Computed values

[r2SCAN+rVV10] Hg2Te [P3m1, No. 156]: density ρ = 8.89 g/cm³, E_compound − E_competing phases = 58 meV per atom, cohesive energy per atom = 1.38 eV atom⁻¹, density of states at the Fermi level = 0.22 per eV per atom
[optB86b-vdW] CuTe2Cl [Cmce, No. 64]: density ρ = 5.56 g/cm³, E_compound − E_competing phases = 18 meV per atom
[r2SCAN] LiGa4PbAs3 [P-43m, No. 215]: density ρ = 5.69 g/cm³, E_compound − E_competing phases = 192 meV per atom, cohesive energy per atom = 2.92 eV atom⁻¹, density of states at the Fermi level = 0.02 per eV per atom
[r2SCAN+rVV10] GeSeS [R-3m, No. 166]: density ρ = 4.69 g/cm³, E_compound − E_competing phases = 143 meV per atom, cohesive energy per atom = 3.49 eV atom⁻¹, density of states at the Fermi level = 0.21 per eV per atom [experiment: GeSeS (β): density 3.6 g/cm³ (after shock compression)]
[r2SCAN+rVV10] LaAlSiS5 [P212121, No. 19]: density ρ = 3.45 g/cm³, E_compound − E_competing phases = 19 meV per atom, cohesive energy per atom = 5.01 eV atom⁻¹
[r2SCAN] ZnTa2O5 [Cmmm, No. 65]: density ρ = 7.55 g/cm³, E_compound − E_competing phases = 44 meV per atom, cohesive energy per atom = 6.61 eV atom⁻¹, density of states at the Fermi level = 0.07 per eV per atom
[r2SCAN+rVV10] PAt3O4 [R3, No. 146]: density ρ = 4.20 g/cm³, E_compound − E_competing phases = 117 meV per atom
[r2SCAN+U] MoSbO4 [I41md, No. 109]: density ρ = 6.50 g/cm³